First-principles data

compound & space group & case & functional & remark & result \\
\hline
Hf3MoRu2 & - & (110) thin film, about 11 Å thick, with Fe for the outermost Ru & PBEsol & - & density of states within about 0.2 eV of the Fermi level 1.071 states/eV per atom; spin polarisation near the Fermi level -11.52 %; largest spin moment on one atom 1.320 μB \\
Al2Cu & - & (010) thin film, about 8 Å thick ({110} on the underlying cubic axes), with Ni for the outermost Cu & HSE06 & - & work function 4.00 eV \\
Ti6O & Cmmm, no. 65 & (010)-oriented surface, 8.1 Å film & vdW-DF-cx & - & density of states within about 0.2 eV of the Fermi level 1.397 states/eV per atom \\
Zr3Sn & Pm-3m & (111) surface, 15.3 Å film & r2SCAN+SOC & doubtful: it includes the strain energy of another functional's geometry & surface energy 1.45 J/m2 \\